DFT results

crystal, symmetry, case, theory, remark, result
ZnGaInO4, "P2/m, monoclinic", "nearest-neighbor Ga_Zn–W_In pair, with its cations ordered, on the In site with 6 O neighbours at a mean 2.19 Å, net spin 1 μB at charge +3 and 2 μB at charge +2", DFT-HSE06, the pair isn't bound at some charges, mass-weighted structural difference ΔQ = (Σ m_i ΔR_i²)^½ between charge states +3 and +2 2.00 amu^½ Å; largest atomic displacement between the +3 and +2 charge states 0.15 Å
alpha-Al2O3, R-3c, "P on O's site, charge +1, C1 symmetry, atom: the defect's P, with 1 O and 3 Al as neighbours", DFT-r2SCAN, -, largest principal self-force constant with all other atoms frozen 41.0 eV/Å²; on-site force constant along the intermediate principal axis (all other atoms fixed) 27.5 eV/Å²; lowest eigenvalue of the single-atom Hessian (all other atoms frozen) 14.0 eV/Å²